Simulation summary

compound  case  method  remark  result
a free-standing (100) film of 6 cation layers cut from antipolar orthorhombic (Pbca) HfO2  indexed on a 10.0 × 5.2 × 5.0 Å cell, with 2 NH3 taken up on each face per 26 Å² cell  HSE06 on r²SCAN+rVV10 geometries  not checked against measurements  surface energy (mean of both faces, relative to the crystal and free NH3 at 0 K) 0.8 J/m²; energy relative to the bulk monoclinic (P21/c) phase and free NH3 at 0 K 282.0 meV per cation; energy of the crystal that it was cut from relative to the bulk monoclinic (P21/c) phase 57.8 meV per cation; energy change from the bare film (per NH3 taken up, negative if favorable) -0.928 eV
a free-standing (011) film of 8 cation layers cut from polar orthorhombic (Pca21) Hf0.5Zr0.5O2  polar axis c, Hf and Zr in alternate planes, at +1.5% biaxial strain, with 1 × (OH⁻ added on the positive face and H⁺ added on the negative face) per 39 Å² cell  one-shot HSE06 on r²SCAN+rVV10 orbitals and geometries  not checked against measurements  surface energy (mean of both faces, relative to the equally strained crystal and free H2O at 0 K) 1.1 J/m²; energy relative to the bulk monoclinic (P21/c) phase without strain and free H2O at 0 K 419.2 meV per cation; energy of the equally strained crystal that it was cut from relative to the bulk monoclinic (P21/c) phase without strain 82.8 meV per cation
free-standing (111) slab of cubic (Fm-3m) ZrO2 with 5 cation layers  bare slab, symmetry preserved  r²SCAN+rVV10  not checked against measurements; keeps its phase only while its symmetry is held  surface energy (mean of both faces) 1.3 J/m²; energy relative to the bulk monoclinic (P21/c) phase 493.2 meV per cation; energy above the lowest structure found for this film 36 meV per cation; magnitude of the difference between its faces' vacuum levels 0.00 eV